Simulation summary

- tBuCOOH adsorbed on bare RuO2(110), coverage 0.85 per nm², intact: r2SCAN+rVV10 (remark: the slab's magnetism is unchecked; the slab's magnetism is probably much exaggerated; at best metastable, as a reacted form is lower in r2SCAN+rVV10) net Bader charge on the adsorbate 0.12 e, work function change on adsorption -0.50 eV, magnitude of the adsorbate's Hirshfeld spin moment 0.00 μB
- TaIrSi (Pnma), r2SCAN structure, axes b < a < c: HSE06 + Boltzmann transport with a constant mean free path (remark: the same calculation in r2SCAN missed its lab check) apparent carrier density from the size of the mean Hall coefficient at 295 K 1.69 ×10²² cm⁻³, Hall mobility at 295 K per nm of mean free path 0.739 cm²/(V s)
- wurtzite InN (P6$_{3}$mc), Ga$_{\mathrm{In}}$ defect, neutral, 1e20 defects/cm³, averaged over directions: HSE06 (partly with r2SCAN force constants) + T-matrix and Boltzmann transport (remark: the same calculation in r2SCAN missed its lab check) lattice thermal conductivity at 200 K 130 W/(m K), lattice thermal conductivity at 400 K 62.7 W/(m K), lattice thermal conductivity at 600 K 41.4 W/(m K)
- the reaction Co(CH3CH(CH2)NC(CH3)NCH(CH3)CH3)* → Co* + CH3CH(CH2)NC(CH3)NCH(CH3)CH3* on Co(0001): rev-vdW-DF2 (remark: this method puts whole depositions too far uphill) reaction energy (each species adsorbed separately) 0.03 eV
- MgO (Fm$\bar{3}$m), B$_{\mathrm{Mg}}$ defect, in its lowest form at each charge: HSE06 hybrid DFT (remark: not checked against measurements) transition level above valence band (+1/0) 5.70 eV, pressure coefficient of the transition level's height above the valence band (+1/0) -6 meV/GPa, pressure coefficient of the transition level's depth below the conduction band (+1/0) 70 meV/GPa
- alpha-GeTe (R3m), Sn on Te's site, in the growth that favours it most, with chemical potentials relative to the elements of -0.55 eV for Sn and -0.08 eV for Te: r2SCAN+rVV10 with HSE06 band edges + a hydrogenic model with r2SCAN's band mass (remark: not checked against measurements) formation energy with Fermi level at valence band top (charge 0) 2.02 eV, formation energy with Fermi level at valence band top (charge -1) 2.02 eV
- an isolated pair of neutral C and Ne atoms, lowest electronic state found, relative to the separate atoms: scalar-relativistic r2SCAN (remark: not checked against measurements) interaction energy (2.2 Å apart) 0.050 eV, interaction energy (2.4 Å apart) 0.003 eV
- reaction Pt(MeCp)(CH3)3* → Pt(MeCp)(CH3)2* + CH3* on Si-terminated PtSi(011) (axes b < a < c) precovered with 3.8 N(CH3)2 per nm², 1.58 nm² cell: rev-vdW-DF2 Pt-C distance in the transition state (breaking bond) 2.40 Å, magnitude of the transition state's imaginary frequency (rigid slab) 470 cm-1, net Bader charge on the adsorbate in the transition state -0.03 e, zero-point correction to the forward barrier -0.05 eV
- Cu2O(100) with 5.6 bridging OH per nm² (a model of copper's native oxide), reaction aniline → NHPh* + H* (by N-H scission), 1.43 nm² cell: HSE06-D3(BJ)//r2SCAN+rVV10 (remark: not checked against measurements) reaction energy (from the separated reactants to the adsorbed products) -1.00 eV
- the gas-phase dissociative ionization e⁻ + IrBr(CO) → IrBr⁺ + CO + 2 e⁻: CCSD(T)//ωB97X-D3(BJ) (remark: not checked against measurements) thermochemical threshold energy at 0 K 11.29 eV
- dissociation of adsorbed AlH(CH$_{3}$)$_{2}$Br into Al(CH$_{3}$)$_{2}$Br* and H* on Al-terminated Al$_{3}$Ti(110): harmonic transition-state theory on r2SCAN+rVV10//rev-vdW-DF2 (remark: the same calculation in rev-vdW-DF2 missed its lab check on barriers) log10 of the forward rate constant in s⁻¹ (200 °C) 11.5, log10 of the forward rate constant in s⁻¹ (300 °C) 12.0, log10 of the forward rate constant in s⁻¹ (400 °C) 12.3
- CuAl2 (I4/mcm), Zr on Cu's site, rich limits set by the pure elements or spontaneous vacancies, ignoring other compounds: r2SCAN meta-GGA (remark: not checked against measurements) solution energy (Cu-rich, Zr from bulk Zr) 1.90 eV, solution energy (Al-rich, Zr from bulk Zr) 1.41 eV